DFT results

Calculations on InTlF6 in P-3 with B1WC (remark: doubtful: it includes the strain energy of another functional's geometry) yield an energy relative to the R-3 ordering of -2.135 meV atom⁻¹.